Calculations on Ni2Cd3 (space group P-3m1) with HSE03 yield a calculated Eg of 0.00 eV.